Compound & Functional & Remark & Result \\
\hline
elementary step SiF₃CH₃* + * → CH₃* + SiF₃* on Si-terminated NbSi₂(101̄2) & harmonic transition-state theory on RPBE//rev-vdW-DF2 & the surface itself rearranges; a much lower path may exist; DFT didn't follow the whole path & log10 of the forward rate constant in s⁻¹ (200 °C) -7.2; log10 of the forward rate constant in s⁻¹ (300 °C) -4.0; log10 of the forward rate constant in s⁻¹ (400 °C) -1.8; log10 of the backward rate constant in s⁻¹ (300 °C, per site at unit coverages) -2.6; log10 of the reaction probability per collision from the gas (300 °C) -20.5 \\
the reaction Ti(NH3)* → Ti(NH2)* + H* on N/Ti-terminated TiN(100) & harmonic transition-state theory on RPBE//rev-vdW-DF2 & the barrier may be too low, as DFT didn't follow the whole path & log10 of the forward rate constant in s⁻¹ (200 °C) 9.9; log10 of the forward rate constant in s⁻¹ (300 °C) 10.4; log10 of the forward rate constant in s⁻¹ (400 °C) 10.8; log10 of the backward rate constant in s⁻¹ (300 °C, per site at unit coverages) 7.6 \\
CH₃CH(CH₂)CH₃ transfer from Al(CH₃CH(CH₂)CH₃)3Cl* to Ir(CO)₃* forming Al(CH₃CH(CH₂)CH₃)2Cl* and Ir(CH₃CH(CH₂)CH₃)(CO)₃* on Al/Ir-terminated IrAl(110) & harmonic transition-state theory on r2SCAN+rVV10//rev-vdW-DF2 & the same calculation in rev-vdW-DF2 missed its lab check on barriers; a bond is so stretched that an adsorbate may be little more than its pieces; the barrier may be far too high, as the path may not begin at the reactant's lowest pose; the path may not begin at the reactant's pose & log10 of the forward rate constant in s⁻¹ (200 °C, per site at unit coverages) -4.5; log10 of the forward rate constant in s⁻¹ (300 °C, per site at unit coverages) -1.7; log10 of the forward rate constant in s⁻¹ (400 °C, per site at unit coverages) 0.3 \\
elementary step cyclo[C(CH₃)CH₂CH₂CH₂CH₂CH₂]* → cyclo[C(CH₃)CH₂CH₂CH₂CH₂CH]* + H* on the Mo(110) surface & harmonic transition-state theory on RPBE//rev-vdW-DF2 & - & log10 of the forward rate constant in s⁻¹ (200 °C) 10.5; log10 of the forward rate constant in s⁻¹ (300 °C) 11.0; log10 of the forward rate constant in s⁻¹ (400 °C) 11.3; log10 of the backward rate constant in s⁻¹ (300 °C, per site at unit coverages) 5.9 \\